Simulation summary

Formula & Symmetry & System & Functional & Remark & Result \\
\hline
(311) rocksalt gallium(III) nitride surface & Fm-3m & terminated by half a layer of N, with Ga beneath & r²SCAN & - & isotropic surface stress f (tensile positive) -1.0 N/m \\
(001) Gd2HfO5 surface & Cmcm & Gd-terminated, with O beneath, from the bulk band edges & HSE06 & - & ionization potential (IP) 4.78 eV \\
GeS & P21/m & N on S's site & r2SCAN+rVV10 with HSE06 band edges & The perfect crystal gains by a distortion that a defect or a carrier set off in another calculation, so it is probably unstable at 0 K, and these numbers are for the undistorted form & E(-/0) - E_VBM 0.01 eV; E_CBM - E(-/0) 0.46 eV \\
Al2BiSb & I-42d & C_Sb defect & r2SCAN+rVV10 with HSE06 band edges & - & E(-/0) - E_VBM 0.03 eV; E_CBM - E(-/0) 1.24 eV \\
(111) A15 Ti3Ir surface & Pm-3n & terminated by 3 Ti, with Ir beneath & r²SCAN & - & WF 3.44 eV \\
BaSb2F12 (barium hexafluoroantimonate) & P-1 & O_F defect, 2i position, fractional coordinates 0.13, 0.46, 0.85 & r2SCAN+rVV10 with HSE06 band edges & further charges may be stable & E(2+/3+) - E_VBM 1.03 eV; E_CBM - E(2+/3+) 6.35 eV; E(+/2+) - E_VBM 1.28 eV; E_CBM - E(+/2+) 6.10 eV; E(0/+) - E_VBM 1.49 eV; E_CBM - E(0/+) 5.89 eV \\
(100) Sr6ScRu2O12 surface & C2/m & terminated by half a layer of O, with O beneath & r²SCAN & - & Δz of surface O (positive away from the slab center) -0.31 Å \\
Ti6O & P-31c & dilute Mg_Ti defect & r²SCAN & with a chemical potential of -0.03 eV for the replaced atom & solution energy relative to the elemental solute 0.93 eV \\
MgO & Fm-3m & Ga on Mg's site next to Ga on Mg's site & r²SCAN & - & E(0/2+) - E_VBM 4.47 eV; E(2-/0) - E_VBM 5.18 eV \\
AgBiP2Se6 & R-3 & Vac_P defect, 6c position, (x, y, z) = (0, 0, 0.22), growth chemical potentials minimizing the defect's E_form & r2SCAN+rVV10 with HSE06 band edges & further charges may be stable & E_form (EF at midgap) 1.42 eV \\
CoTiO3 (cobalt metatitanate) & R-3 & (0001) facet, Co-terminated, with 3 O beneath & r2SCAN+U & - & Δz of surface Co (positive away from the slab center) -0.54 Å \\
(100) Sr8Rh5 surface & Pm-3m & terminated by 4 Sr, with 3 Rh beneath & r²SCAN & - & WF 2.74 eV \\
InAl4Sb5 & Imm2 & Si_Al defect, 4d (0, 0.4, 1.0), growth limit minimizing the defect's ΔHf & r2SCAN+rVV10 with HSE06 band edges & - & E_form (EF at midgap) 0.98 eV \\
stannite-type CuZn2GaS4 & - & Li_Zn defect, in the growth regime where the defect forms most readily & r2SCAN with HSE06 band edges & - & formation energy (charge 0, Fermi level at VBM) 1.08 eV; formation energy (charge -1, Fermi level at VBM) 1.20 eV \\
(0001) NaSnS2 surface & R-3m & terminated by half a layer of Na, with S beneath & r²SCAN & - & γ_surf 0.55 J/m^2 \\
anatase titania & - & Y_Ti–Mg_Ti center & r²SCAN & - & metastable E(2-/-) - E_VBM 0.92 eV; metastable E(3-/2-) - E_VBM 0.41 eV \\
antiferrodistortive strontium titanium oxide & - & Ce_Sr defect & r2SCAN with HSE06 band edges & further charges may be stable; By its imaginary polar vibration the perfect crystal would distort at 0 K, and these numbers are for the undistorted form & emission FWHM at room temperature for hole capture in charge state +1 0.55 eV \\
wurtzite aluminum nitride & P6_3mc & diffusion of the Ca_Al-Vac_Al complex, net charge -4 & r²SCAN & The guest and the vacancy have formal charges of one sign, so they may repel, and be kept together only by the definition & migration barrier in the (0 0 1) plane 2.62 eV; energy at the top of the highest solute-atom jump 0.56 eV; migration barrier ΔEm in all three dimensions (upper limit) 3.16 eV \\
Ag3PO4 & C2/c & (001) surface, ending in half a plane of Ag over Ag and O, from the bulk band edges & r²SCAN & - & conduction band minimum below the vacuum level 4.63 eV \\
pinchite (Hg5O4Cl2) & - & (130) facet, terminated by Cl (out of Hg2Cl), with Cl, HgO2, 2 O, Hg, 2 Hg (out of Hg2Cl) and 2 Hg beneath & r²SCAN & - & energy of filled surface states above the top of the valence band 0.13 eV; isotropic surface stress f (tensile positive) 0.7 N/m \\
olivine-type Mg2GeSe4 & - & N_Se defect, 4c position, (x, y, z) = (0.07, 0.25, 0.75), growth chemical potentials minimizing the defect's E_form & r2SCAN with HSE06 band edges & further charges may be stable & formation energy (charge 0, Fermi level at VBM) 2.94 eV; formation energy (charge -1, Fermi level at VBM) 3.55 eV \\
(101) K2NaGaP2 surface & Ibam & P-terminated, with K2NaGa beneath, from the bulk band edges & HSE06 & - & ionization potential (IP) 3.77 eV \\
Cd2P6O17 & P2_1/c & Cl_O defect, 4e Wyckoff site, (x, y, z) = (0.45, 0.64, 0.58) & r2SCAN with HSE06 band edges & By its imaginary polar vibration the perfect crystal would distort at 0 K, and these numbers are for the undistorted form & E(-/+) - E_VBM 3.84 eV; E_CBM - E(-/+) 2.61 eV \\
(110) Mg2Rh3Zn surface & Cmmm & Rh-terminated, with Mg, Rh and Zn beneath and, on the other side, Mg-terminated, with Rh and Zn beneath & r²SCAN & - & mean E_surf 1.90 J/m^2; mean surface stress (fxx + fyy)/2 (tension positive) 1.5 N/m \\